With DFT-PBEsol, we obtain for Cr at an interstitial site in ZB InP (in the lowest-lying minimum on its diffusion path) (remark: the same calculation in r2SCAN missed its lab check) a diagonal component of the isotropic elastic dipole tensor, P_11 = P_22 = P_33 (charge state +1, E_F at VBM, positive for lattice expansion) of 4.0 eV. Calculations on Te on Ge's site in diamond-cubic Ge (space group Fd-3m) (in its lowest form at each charge) with DD-r2SCAN yield a diagonal component of the isotropic elastic dipole tensor, P_11 = P_22 = P_33 (charge state +2, E_F at VBM, positive for lattice expansion) of 8.6 eV. With DFT (r2SCAN), we obtain for Ru at an interstitial site in zinc blende GaP (in the lowest-lying minimum on its diffusion path) (remark: not checked against measurements) a diagonal component of the isotropic elastic dipole tensor, P_11 = P_22 = P_33 (charge state 0, positive for lattice expansion) of 4.8 eV. With hybrid DFT (HSE06), we obtain for a Fe atom occupying a Zn lattice site in zinc blende ZnSe (most stable configuration of each charge state) (remark: not checked against measurements) a diagonal component of the isotropic elastic dipole tensor, P_11 = P_22 = P_33 (charge state +1, E_F at VBM, positive for lattice expansion) of 1.4 eV.